First-principles data

Se_As in AsGaInSb (space group P4mm) (site fraction 1/8) was studied in DFT-LDA, where its N(E) within ~0.4 eV of EF equals 0.385 states/eV per atom. TiSnO4 (space group I41md) was studied in rigid-ion Morse (force field), where its mean atomic volume equals 11.2 Å3/atom. Within GGA-PBEsol, the (100) C2N2Nb3Ti surface (space group I4/mmm) (t_film = 8.8 Å) is found to have a N(E) within ~0.2 eV of EF of 0.527 states/eV per atom. Sn_Ge in CuGeInO4 (space group Cc) (site fraction 1/4) was studied in HSE (remark: doubtful: it includes the strain energy of another functional's geometry), where its substitutional energy equals 1.39 eV. A neutral Nb vacancy in Ta2Nb2VN5 (space group P-6m2) (40-atom cell) was studied in r²SCAN, where its mean radial displacement of the defect's first coordination shell (positive outward) equals 0.067 Å and its maximum change in position of a host atom equals 0.161 Å. Within PET-OMat-S (machine-learned potential), C2Ga2TaV3 (space group P3m1) is found to have a GH of 115.6 GPa, a VRH-averaged elastic modulus E of 282.3 GPa, a C11 of 302.7 GPa, a C12 of 85.85 GPa, a C13 of 112.1 GPa and a C33 of 292.4 GPa. Within WC, the (001) surface of Zn2ZrF8 (space group C2/m) (12.8 Å film) is found to have a valence band maximum below the vacuum level of 8.24 eV. Within rMS-RPBEl, As_Se (site 3 of 3) in Nb2S5Se3W2 (space group P1) (site fraction 1/6) is found to have a N(E) within ~0.4 eV of EF of 0.542 states/eV per atom. Mg2YAu (space group Cmcm) was studied in GGA-PBEsol (remark: without LO-TO splitting), where its highest optical phonon frequency at Γ equals 266 cm^-1. AuNiSb (space group F-43m) was studied in MACE-MPA-0 (machine-learned potential), where its incompressibility equals 98 GPa. Within GGA-PBEsol, Ga_In in Ag3In (space group C2/m) (site fraction 1/8) is found to have a N(E) within ~0.4 eV of EF of 0.304 states/eV per atom. The (001) surface of Li4SeO5 (space group C2/c) (11.6 Å film) was studied in GGA-PBEsol, where its calculated Eg^dir equals 2.798 eV.